Calculated properties

- TiCoSi [P31m], Rh substituting for Si (next to 6 Co and 3 Ti), 1 in 9: PET-OMAD-S (machine-learned potential) substitution energy E_sub 1.92 eV
- β-cadmium oxalate, germanium-on-carbon substitution (Ge_C), substitution level 1/8: SCAN+rVV10 (remark: doubtful: it includes the strain energy of another functional's geometry) substitution energy E_sub 0.96 eV
- In3Pd4Mg2 [No. 164]: HSE06 hybrid DFT (remark: doubtful: it includes the strain energy of another functional's geometry) formation energy -0.72 eV atom⁻¹
- Bi3La8Te4Se [No. 166], neutral selenium on the tellurium site (Se_Te) (site 1 of 2), 32-atom cell, chemical potentials of the pure elements: OFR2 (remark: doubtful: it includes the strain energy of another functional's geometry) E_f -0.22 eV
- Zn2Ag3Sc [No. 194], hafnium-on-scandium substitution (Hf_Sc), substitution level 1/6: HSE06 hybrid DFT substitution energy E_sub 1.00 eV
- CoBaTe2O8 [No. 12]: MACE-MPA-0 (machine-learned potential) V/N 17.4 Å³ per atom
- MgRbSbBr6 [No. 149], tellurium-on-bromine substitution (Te_Br), dopant: Te, 16.7%: r2SCAN meta-GGA computed highest occupied to lowest unoccupied eigenvalue gap 0.000 eV
- beta-FeB4O7: DFT (PBEsol) near-Fermi-level density of states (DOS, window half-width ≈ 0.4 eV) 0.254 states/eV per atom, degree of spin polarisation around EF -100 %, highest spin moment of any atom 3.435 μ_B
- Zn8Pt2Mn [No. 71]: optB88-vdW (remark: not the ground state) near-Fermi-level density of states (DOS, window half-width ≈ 0.4 eV) 0.393 states/eV per atom, degree of spin polarisation around EF -21.42 %, highest spin moment of any atom 3.141 μ_B
- Mo2ZrHfSi2 [No. 31]: SevenNet-l3i5 (machine-learned potential) V/N 16.8 Å³ per atom
- WMo4S4Se6, Br substituting for Se (site 1 of 6) in a sheet, 1 in 12: MS1 (remark: doubtful) cell spin magnetic moment 1 μ_B, highest spin moment of any atom 0.296 μ_B
- Ga4In2As3Sb3 [No. 157], lead-on-indium substitution (Pb_In), substitution level 1/6: HSE06 hybrid DFT computed highest occupied to lowest unoccupied eigenvalue gap 0.000 eV